According to harmonic transition-state theory on RPBE//rev-vdW-DF2, Ru(dmbd)(CO)3* → Ru(CO)3* + dmbd* on Ru(0001) + 7.5 CO/nm² (1.59 nm² cell, dmbd: 2,3-dimethylbutadiene) (remark: DFT didn't follow the whole path; an earlier saddle may be higher; may be too fast, as any rise to the separated fragments isn't counted; the reactant is unbound in this method, so this means little) has a log₁₀ of the forward rate constant kf (s⁻¹) at 200 °C of -26.9, a log₁₀ of the forward rate constant kf (s⁻¹) at 300 °C of -20.1 and a log₁₀ of the forward rate constant kf (s⁻¹) at 400 °C of -15.3.